compound & case & theory & remark & log10 of the defect's diffusivity in cm²/s (charge +2, at 100 °C) & log10 of the defect's diffusivity in cm²/s (charge +2, at 200 °C) & log10 of the defect's diffusivity in cm²/s (charge +2, at 300 °C) & log10 of the defect's diffusivity in cm²/s (charge +2, at 400 °C) \\
\hline
amorphous InGaZnO$_{4}$ with an O vacancy & simulation cell of 168 atoms, sample ID 4 & DD-PBE0 + transition-state theory with r²SCAN prefactors & a learned potential made the glass; not checked against measurements & -21.6 & -17.2 & -14.5 & -12.5 \\